According to r2SCAN, Ni_Al in rhombohedral LaAlO3 (remark: this charge state isn't settled) has a distance from the Ni atom to its nearest neighbour, O (charge +1) of 1.88 Å, a displacement of the Ni atom from the lattice site (charge +1) of 0.00 Å, a distance from the Ni atom to its nearest neighbour, O (charge 0) of 1.90 Å, a displacement of the Ni atom from the lattice site (charge 0) of 0.00 Å, a distance from the Ni atom to its nearest neighbour, O (charge -1) of 2.00 Å and a displacement of the Ni atom from the lattice site (charge -1) of 0.00 Å.

According to PBEsol, Ni substituting for Al at the coincidence interface of NiAl(110) with N-terminated wurtzite AlN(000-1) (one antisite atom per 0.93 nm², matched at 8:11 surface cells, rotated by 12.4°, AlN strained by 3.7% and -2.7%) (remark: the same calculation in r2SCAN missed its lab check; an idealized interface, with no sites tried inside the AlN; the conductor would break within itself first) has a Rice-Wang change in the work of separation per antisite atom (negative if embrittling) (antisite atom on the NiAl fracture surface) of 0.25 eV.

According to r2SCAN+rVV10 + harmonic transition-state theory on rescaled r2SCAN geometries and vibrations, P_i diffusion in OsAl (#221) (under 1 bar of P2, as if the solution stayed dilute and no compound formed) (remark: not checked against measurements) has a log10 of the permeability in atoms/(m s) (100 °C) of -25.2, a log10 of the permeability in atoms/(m s) (400 °C) of -6.0 and a log10 of the permeability in atoms/(m s) (800 °C) of 2.9.

According to r2SCAN+rVV10, the reaction O-Mg(EtCp)* + O3 → O-Mg(EtCpO3)* (oxidant's insertion; following O-H* + Mg(EtCp)2 → O-Mg(EtCp)* + EtCpH; the grafted Mg is bonded to one O and one OH of the surface) on alpha-cristobalite SiO2 (101) surface, single silanol coverage 4.9 /nm² (1.63 nm² cell) has a Bader charge of the reacting Mg atom at the transition state of 1.74 e.

At the rev-vdW-DF2 level, HI adsorbed on the Al-terminated RuAl(100) surface pre-covered by 13.0 O nm⁻² (1.07 nm² cell) (remark: this method missed its lab check on clean surfaces; the surface itself rearranges; the layer rearranges into a lower form than its reference; the layer has a lower arrangement that the search missed; may include a further rebuilding of the surface) shows an adsorption energy (negative if bound) of -0.34 eV and a change in adsorption energy from the clean surface (positive if weaker) of 0.02 eV.

At the rev-vdW-DF2 level, an adlayer of CN on Al/Cu-terminated η2-CuAl(001) (axes b < c < a) (1.23 nm² cell) (remark: not checked against measurements) shows a mean formation energy per adsorbate (0.8 per nm², against CH4(g), NH3(g) and H2(g)) of 1.90 eV and a mean formation energy per adsorbate (4.1 per nm², against CH4(g), NH3(g) and H2(g)) of 2.03 eV.

At the PBEsol level, Vac_Ca-Ni_Ca in CaF2 (#225) (in the lowest form on its migration path) (remark: a rival form or path lies close; not checked against measurements) shows a relaxation volume (charge -2, Fermi level at the valence band top) of 10.3 Å³ and a relaxation volume (charge -2, Fermi level at the conduction band bottom) of -11.4 Å³.

According to r2SCAN, an O atom (bonded to 2 Ga and 1 Zn; 3.87 Å from the defect) at an O vacancy holding one H (charge -1; as H on metal; the missing O was bonded to 3 Ga; nearest metals Ga at 1.6 Å, Ga at 1.7 Å, Ga at 2.1 Å, Ga at 3.2 Å and Ga at 3.6 Å) in amorphous Ga-Zn oxide (Ga:Zn = 5:1) (remark: such values missed their lab check; a learned potential made the glass; metals trap two of the electrons) has a quadrupole coupling C_Q of ¹⁷O of 4.42 MHz and a field-gradient asymmetry η of 0.89.

At the RPBE level, a nitrogen adatom on iridium (110) (remark: not checked against measurements) shows an adsorption energy from the free atom (negative if bound) of -5.432 eV.

At the B3LYP-D4/C-PCM with no outer waters level, aqueous [Hf(C3H4O3)(H2O)6]²⁺ (dodecahedral, singlet, ligand bound by 1 alcohol O and 1 carboxyl O; ligand, in any protonation state: L-lactate) shows a O-H bond length of the most positive H of 0.972 Å, a zero-point energy of 582.9 kJ/mol and a coordination number of Hf of 8.

At the LAK with a full core hole on r2SCAN geometries level, an O atom (neighbours Ga at 1.84 Å (which has 4 O), Ga at 1.98 Å (3 O), In at 2.22 Å (6 O); 3.14 Å from the defect) at an O vacancy (charge 0; the missing O was bonded to 1 In and 2 Ga; nearest metals In at 1.8 Å, Ga at 1.8 Å, Ga at 3.0 Å, Ga at 3.1 Å and Ga at 3.5 Å) in amorphous In-Ga-O with In:Ga = 1:5 (1 eV broadening, energy scale calibrated to ZnO's measured peak) (remark: not checked against measurements; a learned potential made the glass) shows a peak cross-section of the O K-edge absorption (1st of 3 peaks) of 1.09 Mb, a peak cross-section of the O K-edge absorption (2nd of 3 peaks) of 0.72 Mb and a peak cross-section of the O K-edge absorption (3rd of 3 peaks) of 0.44 Mb.

According to PBEsol with a finer k-mesh on r2SCAN+rVV10 geometries, a shorted capacitor of wurtzite Al0.75Y0.25N (0001) between C-ended TaC(111) electrodes (8 cation planes thick, ordered alloy with zigzag chains of the rarer cation, rock-salt TaC strained to fit the film, abrupt single-domain model) (remark: the same calculation in HSE06 missed its lab check; the electrode is strained by up to 6.2%) has an electron barrier (interface that the polarization points away from) of 0.84 eV, an electron barrier (interface that the polarization points toward) of 1.66 eV, a hole barrier (interface that the polarization points away from) of 1.88 eV and a hole barrier (interface that the polarization points toward) of 1.06 eV.

According to r2SCAN+rVV10, a gain peak (mostly the scissor of CH2 bonded to C and Zn) in the infrared difference spectrum (after less before, reacting groups only, field normal to the surface, 20 cm-1 line width) of the step O-SiMe3* + ZnEt2 → O-ZnEt* + SiMe3Et (earlier: SiMe3(NMe2) binds at O-H and loses NMe2 as HNMe2) on hydroxylated α-Al2O3(0001) (15.3 bridging OH/nm²) (1.4 nm² cell) (remark: not checked against measurements; the product may have lower forms) has an infrared intensity gained (per cell, as that of one line of the same height) of 2.5 km/mol.

At the RPBE//r2SCAN+rVV10 level, the reaction H* + H* → H2(g) (recombinative desorption) at neighbouring atoms of two dimers in one row (Ge-H and Ge-H) on H-terminated Ge(001)-(2×1) under −1.5% in-plane strain (2.48 nm² cell) (remark: r2SCAN+rVV10 missed its lab check on barriers) shows an activation barrier of 1.32 eV, a reverse barrier (from the adsorbed products) of 0.01 eV and an overall barrier (largest rise from any state to a later one, desorption included) of 1.32 eV.

At the RPBE + harmonic transition-state theory on rescaled rev-vdW-DF2 geometries and vibrations level, outward diffusion of F at the stepped Mo(321) surface (the most weakly bound atom of an adsorbed layer of 10.8 F atoms/nm² (6 per cell), with the others left on the surface, from its most stable site up to 2.15 Å deep to that on the surface) (remark: not checked against measurements; a lower route may have been missed) shows a log10 of the rate constant in s⁻¹ (200 °C) of 9.8, a log10 of the rate constant in s⁻¹ (300 °C) of 10.3 and a log10 of the rate constant in s⁻¹ (400 °C) of 10.7.

According to r2SCAN ΔSCF on r2SCAN+rVV10 geometries, a C atom (bonded to N and 3 C; one of 2 alike) of intact adsorbed SiH2(NHtBu)2 on clean (100)-oriented MgO surface (coverage 0.71 per nm²) (remark: its lab check passed, but had no case like this) has a core-level C 1s binding energy (from the vacuum level of the adsorbate-free surface, calibrated to one measured line) of 290.56 eV.

According to DD-r2SCAN, H_i-H_i in beta-Si3N4 (net spin 1 μB at charge -1 and 0 μB at charge -2, in a metastable form at charge -1) (remark: one charge is never the lowest (negative U); the pair isn't bound at some charges) has a mass-weighted displacement ΔQ between the charge states (-1/-2) of 1.42 amu^½ Å and a largest displacement of an atom between the charge states (-1/-2) of 0.31 Å.

According to r2SCAN+rVV10, one Xe atom in H-containing amorphous SiBCN (8 at.% H, simulated as Si28B24N54C8H10) (at one cell's lowest site, centred 3.05 Å from the nearest atom of the undisturbed glass, closest contact Xe to N 3.22 Å) (remark: not checked against measurements; the glass is a bond-switching model; bonds of the glass change; counted from a lower form of the glass) has a solution energy (from the free gas, negative if bound) of -0.18 eV and a zero-point correction to the solution energy of 0.01 eV.

At the HISS level, interstitial O near the a-SiO2/a-InGaZnO4 interface (model 2) (1.1 Å into the amorphous SiO2 from interface 2, bonded to 1 In + 1 O at charge +1, bonded to 3 In at charge -2, Fermi level at the VBM of amorphous InGaZnO4, against O2 molecules) (remark: one site in one model; includes a wider rearrangement of the stack; the defect moves or rebonds away from this site; not checked against measurements) shows a formation energy (charge -2) of 5.70 eV.

According to RPBE, Au diffusion along the coincidence interface of Ir(111) with O-terminated α-quartz SiO2(0001) (matched at 13:4 surface cells, rotated by 13.9°, SiO2 strained by -0.4% and -0.4%) (remark: the same calculation in r2SCAN missed its lab check; an idealized interface) has a migration barrier of the pair of substitutional Au and a vacancy on Ir sites (along [-101]) of 2.98 eV and a migration barrier of the pair of substitutional Au and a vacancy on Ir sites (along [1-21]) of 2.98 eV.

At the PBEsol ΔSCF on r2SCAN+rVV10 geometries level, an N atom (in C16H40N4Ta, which has no bond to the surface; bonded to C and Ta) of reacted Ta(NtBu)(NEt2)3 (turned into C16H40N4Ta (with H from the slab, with no bond to the surface)) on Ru(0001), with a full layer of H in fcc hollows (coverage 0.63 per nm²) (remark: its lab check passed, but had no case like this; other products may be lower; the hole is probably overscreened in this small cell; a charge-transfer final state, so the main line may lie higher) shows a core-level N 1s binding energy (from the Fermi level, calibrated to one measured line) of 398.08 eV.

According to PBEsol, polar orthorhombic (Pca21) ZrO2 with Al on 6.25% of the cation sites, Si on 3.12% of the cation sites and compensating vacancies on 1.56% of the O sites (stress-free, one quasi-random Zr29Al2SiO63 cell, lowest unconstrained path found for polarization reversal in 32 formula units) (remark: not checked against measurements; the polar phase is strongly distorted) has a switching barrier of 69.6 meV per formula unit.

According to r2SCAN on HSE06 geometries, S on C's site next to S on C's site in C (Fd-3m) (charge +1, spin 1/2, about C2h symmetry, nucleus: C with 4 C at 1.54 to 1.58 Å, 2.62 Å from the atom with the most spin, mean of 4 alike) has a net spin on the atom (in its Voronoi cell) of 0.001 electrons.

At the LAK on r2SCAN geometries level, a Ga atom (bonded to 4 O; 2.83 Å from the defect) at interstitial H (charge +1; as a hydroxyl; nearest metals Zn at 2.4 Å, Ga at 2.4 Å, Zn at 2.6 Å, In at 2.7 Å and Ga at 2.8 Å) in a-In–Ga–Zn–O with cation ratio In:Ga:Zn = 1:1:4 (remark: such values missed their lab check; a learned potential made the glass; includes a lasting rearrangement of the glass) shows a quadrupole coupling C_Q of ⁷¹Ga of 16.8 MHz.